Computed values

OH-terminated amorphous SiO<sub>2</sub> (4.1 OH nm⁻²), band of the twist of CH2 bonded to C and N (the lower in wavenumber of 2 such; one mode per cell) at the reacting site after the step O-H* + SiMe3(NEt2) → O-SiMe2(NEt2)* + CH4, 1.5 nm² cell / DFT-PBEsol (remark: not checked against measurements; one small patch, and a learned potential made the glass; the product may have lower forms; rough, from few k-points) / sum of the two in-plane components of the infrared intensity per cell: 10 km/mol
otherwise H-covered Si(110), band of the symmetric B-Cl stretch of Cl bonded to B (mixed with the Si-B stretch of B bonded to two Cl and Si; the higher in wavenumber of 2 such; one mode per cell) at the reacting site after the step BCl3(g) → BCl2* + Cl* (at two bonded surface atoms (bare Si and bare Si)), 1.3 nm² cell / rev-vdW-DF2 (remark: not checked against measurements; the product may have lower forms) / out-of-plane IR intensity per cell: 49 km/mol
aminated monoclinic HfO<sub>2</sub>(001) bearing 3.8 μ-NH<sub>2</sub> and 3.8 μ-OH per nm², band of the rock of CH3 bonded to Si (the 3rd highest in wavenumber of 3 such; one mode per cell) at the reacting site after the step N-H* + SiMe3(NMe2) → N-SiMe3* + HNMe2, 1.1 nm² cell / r²SCAN+rVV10 (remark: not checked against measurements; the product may have lower forms) / out-of-plane IR intensity per cell: 0.0 km/mol
OH-terminated amorphous InGaZnO<sub>4</sub> (6.9 OH nm⁻²), band of the O-H stretch of OH bonded to Ga (one mode per cell) at the reacting site before the step O-ZrCl3* + H2O → O-ZrCl2(OH)* + HCl (earlier: ZrCl4 binds at O-H and loses Cl as HCl), 1.2 nm² cell / DFT-PBEsol (remark: not checked against measurements; one small patch, and a learned potential made the glass; other bonds also changed, which the equation doesn't show; rough, from few k-points) / sum of the two in-plane components of the infrared intensity per cell: 15 km/mol
β-Si<sub>3</sub>N<sub>4</sub>(0001) (OH: 6.0 nm⁻², NH: 6.0 nm⁻²), band of the antisymmetric Si-O stretch of O bonded to two Si (one mode per cell) at the reacting site after the step O-H* + SiMe3(NMe2) → O-SiMe3* + HNMe2, 1.5 nm² cell / DFT-PBEsol (remark: not checked against measurements; the product may have lower forms) / out-of-plane IR intensity per cell: 160 km/mol
pristine Ru(0001), band of the in-plane vibration of H bonded to three Ru (2 modes per cell) at the reacting site after the step Pt(MeCp)Me3 → C9H15Pt* + H* (Pt(MeCp)Me3 dissociates at a C-H bond of the ring's methyl), 1.0 nm² cell / DFT-PBEsol (remark: not checked against measurements; the product may have lower forms) / out-of-plane IR intensity per cell: 0.0 km/mol